DFT results

Compound	Case	Functional	Remark	Gallium-71 quadrupolar coupling C_Q [MHz]
amorphous InGaZnO4 (a-InGaZnO4)	Ga atom (bonded to 4 O at 1.83 to 1.90 Å), defect-free, melt-quenched sample 2	r²SCAN with semicore states	such values missed their lab check; a learned potential made the glass	-18.5